Computed values

La3FeO6 (space group Cmc21), at 300 K by r²SCAN+U => median free path ℓ of the phonons that carry heat 46 nm, median group velocity of heat-carrying phonons 2.6 km/s, median lifetime of the phonons responsible for heat conduction 12 ps